Simulation summary

a free-standing (011) film of 8 cation layers cut from polar orthorhombic (Pca21) HfO2, polar axis c, with 1 × (NH2⁻ added on the positive face and H⁺ added on the negative face) per 37 Å² cell by one-shot HSE06 on r2SCAN+rVV10 orbitals and geometries (remark: not checked against measurements) -> surface energy (mean of both faces, relative to the crystal and free NH3 at 0 K) 1.27 J/m², relative energy ΔE taking the bulk m-phase (P21/c) and isolated NH₃ at 0 K as zero 439.4 meV per cation, polymorph energy of the bulk from which the slab was cut, measured from the monoclinic (P21/c) bulk 71.9 meV per cation
slab model of the monoclinic Hf₀.₅Zr₀.₅O₂ (010) surface (P21/c, free-standing, 6 cation layers), 27 Å² in-plane cell with alternate Hf and Zr layers, 1 O replaced by 1 × 2 F at each of the two surfaces by r2SCAN+rVV10 (remark: not checked against measurements) -> surface energy (mean of both faces, relative to the crystal and free HF and H2O at 0 K) 0.37 J/m², E − E_ref (ref.: bulk monoclinic P21/c with isolated HF and H₂O at 0 K) 102.6 meV per cation, substitution energy per O replaced with 2 F, relative to the clean slab, with HF as reactant and H₂O as by-product (negative if exothermic) -2.183 eV, absolute vacuum-level difference between the two surfaces 0.27 eV, IE shift vs. bare film (from bulk Ev, avg. of both faces) -0.02 eV
freestanding (112)-oriented tetragonal ZrO₂ (P42/nmc) thin film with a thickness of 8 cation layers, indices based on a 3.6 × 3.6 × 5.2 Å unit cell, +1.5% in-plane biaxial strain, no adsorbates by HSE06 on r2SCAN+rVV10 geometries (remark: not checked against measurements; it may have no barrier to the lower form; only metastable) -> surface energy (mean of both faces, relative to the equally strained crystal) 1.54 J/m², total energy referenced to the zero-strain bulk monoclinic phase (space group P21/c) 570.1 meV per cation, absolute vacuum-level difference between the two surfaces 0.00 eV